DFT results

[r²SCAN] TiPtAuAg (I-4m2): directionally averaged bare plasma frequency = 2.354 eV, unscreened plasma energy in the basal plane = 2.738 eV, Drude plasma energy ħω_p along the c axis = 1.277 eV, mean ρ_0 × λ over crystal directions = 30.05 10⁻¹⁶ Ω m², resistivity–mean free path product in the basal plane = 23.23 10⁻¹⁶ Ω m², ρ_0 × λ (∥ c) = 72.84 10⁻¹⁶ Ω m²
[r²SCAN] ZrPdTe4 (P-3m1, trigonal) (remark: doubtful): directionally averaged bare plasma frequency = 1.985 eV, unscreened plasma energy in the basal plane = 1.982 eV, Drude plasma energy ħω_p along the c axis = 1.992 eV
[PBEsol] TaNiRhZn (I-4m2, tetragonal) (remark: doubtful): directionally averaged bare plasma frequency = 1.590 eV, unscreened plasma energy in the basal plane = 1.772 eV, mean ρ_0 × λ over crystal directions = 65.38 10⁻¹⁶ Ω m², resistivity–mean free path product in the basal plane = 58.25 10⁻¹⁶ Ω m²
[PBEsol] Lu3InS (Pm-3m): directionally averaged bare plasma frequency = 3.358 eV, mean ρ_0 × λ over crystal directions = 22.18 10⁻¹⁶ Ω m², Poisson's ratio (Hill) = 0.266, isotropic aggregate V_P = 3.847 km s⁻¹, transverse sound velocity v_t of the polycrystalline aggregate = 2.171 km s⁻¹, θ_D from elastic constants = 248.7 K
[r²SCAN] AgMgSn (I4mm): directionally averaged bare plasma frequency = 8.276 eV, unscreened plasma energy in the basal plane = 8.585 eV, Drude plasma energy ħω_p along the c axis = 7.621 eV, mean ρ_0 × λ over crystal directions = 9.534 10⁻¹⁶ Ω m², resistivity–mean free path product in the basal plane = 9.069 10⁻¹⁶ Ω m², ρ_0 × λ (∥ c) = 10.62 10⁻¹⁶ Ω m²
[r²SCAN] ZrIr2In (I4/mmm, tetragonal) (remark: doubtful): directionally averaged bare plasma frequency = 5.245 eV, unscreened plasma energy in the basal plane = 2.265 eV, mean ρ_0 × λ over crystal directions = 15.83 10⁻¹⁶ Ω m², resistivity–mean free path product in the basal plane = 74.58 10⁻¹⁶ Ω m²
[PBEsol] Ag2AuSn2 (P3m1, trigonal): directionally averaged bare plasma frequency = 6.287 eV, unscreened plasma energy in the basal plane = 6.833 eV, Drude plasma energy ħω_p along the c axis = 5.021 eV, mean ρ_0 × λ over crystal directions = 12.78 10⁻¹⁶ Ω m², resistivity–mean free path product in the basal plane = 11.11 10⁻¹⁶ Ω m², ρ_0 × λ (∥ c) = 18.25 10⁻¹⁶ Ω m²
[PBEsol] NbPdCu4 (F-43m, cubic): directionally averaged bare plasma frequency = 3.834 eV, mean ρ_0 × λ over crystal directions = 10.43 10⁻¹⁶ Ω m², Poisson's ratio (Hill) = 0.304, isotropic aggregate V_P = 5.639 km s⁻¹, transverse sound velocity v_t of the polycrystalline aggregate = 2.992 km s⁻¹, θ_D from elastic constants = 426.6 K
[PBEsol] NbZnCu4 (F-43m, cubic): directionally averaged bare plasma frequency = 3.318 eV, mean ρ_0 × λ over crystal directions = 13.15 10⁻¹⁶ Ω m², Poisson's ratio (Hill) = 0.337, isotropic aggregate V_P = 5.301 km s⁻¹, transverse sound velocity v_t of the polycrystalline aggregate = 2.631 km s⁻¹, θ_D from elastic constants = 375.5 K
[PBEsol] NiIn4 (Pm-3m, cubic): directionally averaged bare plasma frequency = 6.658 eV, mean ρ_0 × λ over crystal directions = 10.13 10⁻¹⁶ Ω m², Poisson's ratio (Hill) = 0.352, isotropic aggregate V_P = 3.459 km s⁻¹, transverse sound velocity v_t of the polycrystalline aggregate = 1.651 km s⁻¹, θ_D from elastic constants = 192.1 K
[r²SCAN] Zr2AuAg (I4/mmm, tetragonal), at the lattice parameters of Zr2AuZn (remark: doubtful): directionally averaged bare plasma frequency = 6.596 eV, unscreened plasma energy in the basal plane = 6.814 eV
[r²SCAN] Mg4PtCu (I422, tetragonal): directionally averaged bare plasma frequency = 6.150 eV, unscreened plasma energy in the basal plane = 6.639 eV, Drude plasma energy ħω_p along the c axis = 5.033 eV, mean ρ_0 × λ over crystal directions = 12.32 10⁻¹⁶ Ω m², resistivity–mean free path product in the basal plane = 10.87 10⁻¹⁶ Ω m², ρ_0 × λ (∥ c) = 16.82 10⁻¹⁶ Ω m²
[r²SCAN] Mg2Sn (magnesium stannide) (P63/mmc, hexagonal), at the lattice parameters of Mg2Ga: directionally averaged bare plasma frequency = 8.144 eV, unscreened plasma energy in the basal plane = 8.746 eV, Drude plasma energy ħω_p along the c axis = 6.780 eV, mean ρ_0 × λ over crystal directions = 10.10 10⁻¹⁶ Ω m², resistivity–mean free path product in the basal plane = 9.351 10⁻¹⁶ Ω m², ρ_0 × λ (∥ c) = 12.03 10⁻¹⁶ Ω m²
[r²SCAN] SrAu5 (P6/mmm): directionally averaged bare plasma frequency = 6.264 eV, unscreened plasma energy in the basal plane = 5.093 eV, Drude plasma energy ħω_p along the c axis = 8.115 eV, mean ρ_0 × λ over crystal directions = 12.77 10⁻¹⁶ Ω m², resistivity–mean free path product in the basal plane = 17.07 10⁻¹⁶ Ω m², ρ_0 × λ (∥ c) = 8.491 10⁻¹⁶ Ω m²
[PBEsol] BaSrZn2SiGa (P3m1, trigonal) (remark: doubtful): directionally averaged bare plasma frequency = 3.513 eV, unscreened plasma energy in the basal plane = 4.229 eV, Drude plasma energy ħω_p along the c axis = 1.122 eV, ρ_0 × λ (∥ c) = 68.96 10⁻¹⁶ Ω m²
[PBEsol] VWCN (P3m1, trigonal), uniaxial strain ∥ [11-20]: -0.8% (remark: doubtful: the differences between the cells may be largely numerical noise or rounding): directionally averaged bare plasma frequency = 2.132 eV, mean ρ_0 × λ over crystal directions = 33.14 10⁻¹⁶ Ω m²